compound; system; functional; remark; result
nickel on the Sc sublattice at the Σ5 (210)[001] symmetric tilt grain boundary in L1₂-ordered Al₃Sc; 0.89 at/nm² of solute; PBEsol + Landauer transport; "the same calculation in r2SCAN missed its lab check on pure metals' clean boundaries; may not be converged"; "ΔγGB (specific resistance change from the clean GB) 0.31 fΩ m²; AR 1.79 fΩ m²; ⟨R⟩, average electron reflection probability 50.8 %; conductance per area from the Landauer formula 0.2847 ×10¹⁵ S/m²"
Cl at the Σ7(321)[1̄11] symmetric tilt GB in bcc Mo; interstitial site, solute coverage 1.08 atoms/nm²; PBEsol + Landauer transport; "the same calculation in r2SCAN missed its lab check on pure metals' clean boundaries; may not be converged"; "ΔγGB (specific resistance change from the clean GB) 0.050 fΩ m²; AR 0.789 fΩ m²; ⟨R⟩, average electron reflection probability 49.3 %; conductance per area from the Landauer formula 0.6250 ×10¹⁵ S/m²"
Ta-doped Σ5 (210)[001] symmetric tilt grain boundary in fcc Rh; dopant on Rh site, 6.19 dopant atoms/nm²; r2SCAN + Landauer transport; "this method missed its lab check on pure metals' clean boundaries; may not be converged"; "ΔγGB (specific resistance change from the clean GB) 0.517 fΩ m²; AR 0.826 fΩ m²; ⟨R⟩, average electron reflection probability 66.1 %; conductance per area from the Landauer formula 0.7997 ×10¹⁵ S/m²"
Cl solutes at the asymmetric Σ75 52.2° (3 4̄ 0)/(2 1̄1 10) interface in fcc Cu; lowest-energy configuration from the search, coverage 2.09 nm⁻²; PBEsol + Landauer transport; "the same calculation in r2SCAN missed its lab check on pure metals' clean boundaries; the solute changed the boundary's structure"; "ΔγGB (specific resistance change from the clean GB) 0.224 fΩ m²; AR 0.420 fΩ m²; ⟨R⟩, average electron reflection probability 32.9 %; conductance per area from the Landauer formula 0.7843 ×10¹⁵ S/m²"
F at the asymmetric 60° grain boundary (-9 3 4)/(-5 -1 20) in C11b MoSi2; lowest-energy configuration from the search, coverage 3.32 nm⁻²; LAK + Landauer transport; "the same calculation in r2SCAN missed its lab check on pure metals' clean boundaries; the solute changed the boundary's structure; a lower structure may exist; sensitive to the cell, as the crystal has few channels; may not be converged"; "ΔγGB (specific resistance change from the clean GB) 45.0 fΩ m²; AR 71.2 fΩ m²; mean reflection coefficient for electrons arriving from the (9̄ 3 4) grain 88.2 %; mean reflection coefficient for electrons arriving from the (5̄ 1̄ 20) grain 89.7 %; conductance per area from the Landauer formula 0.01249 ×10¹⁵ S/m²"
interstitial O atom at the asymmetrical (3 4̄ 0)/(2 1̄1 10) boundary of a Σ75 (52.2°) bicrystal of CsCl-type RuAl; rank 1 among 127 sites, lowest MLIP energy first, solute density 0.75 nm⁻²; r2SCAN + Landauer transport; this method missed its lab check on pure metals' clean boundaries; "ΔγGB (specific resistance change from the clean GB) 0.083 fΩ m²; AR 1.42 fΩ m²; mean reflection coefficient for electrons arriving from the (3 4̄ 0) grain 65.9 %; mean reflection coefficient for electrons arriving from the (2 1̄1 10) grain 66.0 %; conductance per area from the Landauer formula 0.4634 ×10¹⁵ S/m²"
Si_Ni substitution at the Σ3 (111)[11̄0] STGB in CsCl-type NiAl; 3.52 at/nm² of solute; LAK + Landauer transport; "the same calculation in r2SCAN missed its lab check on pure metals' clean boundaries; may not be converged"; "ΔγGB (specific resistance change from the clean GB) 0.388 fΩ m²; AR 1.11 fΩ m²; ⟨R⟩, average electron reflection probability 54.4 %; conductance per area from the Landauer formula 0.4920 ×10¹⁵ S/m²"
H-doped asymmetric (10 6̄ 4̄ 1)/(8 6̄ 2̄ 9̄) grain boundary (70°) in hcp Ru; lowest-energy configuration from the search, coverage 7.94 nm⁻²; r2SCAN + Landauer transport; "this method missed its lab check on pure metals' clean boundaries; the solute changed the boundary's structure; a lower structure may exist"; "ΔγGB (specific resistance change from the clean GB) 0.086 fΩ m²; AR 0.845 fΩ m²; mean reflection coefficient for electrons arriving from the (10 6̄ 4̄ 1) grain 54.4 %; mean reflection coefficient for electrons arriving from the (8 6̄ 2̄ 9̄) grain 59.9 %; conductance per area from the Landauer formula 0.6762 ×10¹⁵ S/m²"
Al-doped Σ5 (210)[001] symmetric tilt grain boundary in fcc Ir; dopant on Ir site, 6.05 dopant atoms/nm²; LAK + Landauer transport; "the same calculation in r2SCAN missed its lab check on pure metals' clean boundaries; may not be converged"; "ΔγGB (specific resistance change from the clean GB) 0.664 fΩ m²; AR 1.15 fΩ m²; ⟨R⟩, average electron reflection probability 69.9 %; conductance per area from the Landauer formula 0.6084 ×10¹⁵ S/m²"
Co substituting for Si at the asymmetric 61.9° grain boundary (1 -5 5)/(-7 -1 1) (Σ17) in fluorite CoSi2; lowest arrangement found, 7.93 antisite atoms per nm²; LAK + Landauer transport; "the same calculation in r2SCAN missed its lab check on pure metals' clean boundaries; includes any change in the boundary's own structure; a lower structure may exist; without spin, though a magnetic state lies lower; may not be converged"; ΔγGB (specific resistance change from the clean GB) 0.43 fΩ m²
O at the asymmetric 104° grain boundary (2 -3 5)/(-1 0 -1) in MnP-type NiSi; lowest-energy configuration from the search, coverage 3.16 nm⁻²; PBEsol + Landauer transport; "the same calculation in r2SCAN missed its lab check on pure metals' clean boundaries; the solute changed the boundary's structure; may depend on the cell's size; may not be converged"; "ΔγGB (specific resistance change from the clean GB) 0.44 fΩ m²; AR 2.29 fΩ m²; mean reflection coefficient for electrons arriving from the (2 3̄ 5) grain 56.5 %; mean reflection coefficient for electrons arriving from the (1̄ 0 1̄) grain 59.8 %; conductance per area from the Landauer formula 0.2539 ×10¹⁵ S/m²"
C54 TiSi₂ (131) twin boundary with interstitial fluorine; 2.74 solute atoms per nm², with a the shortest axis and c the longest; LAK + Landauer transport; "the same calculation in r2SCAN missed its lab check on pure metals' clean boundaries; may not be converged"; "ΔγGB (specific resistance change from the clean GB) -0.010 fΩ m²; AR 1.90 fΩ m²; ⟨R⟩, average electron reflection probability 54.4 %; conductance per area from the Landauer formula 0.2867 ×10¹⁵ S/m²"